Zr4AlN2(023) slab (space group Cmcm) by r²SCAN => work function 3.4 eV
CuAu-ordered silver indium sulfide by r²SCAN => lattice thermal conductivity in its best direction at 300 K by the Boltzmann equation in r2SCAN 1.74 W/(m K)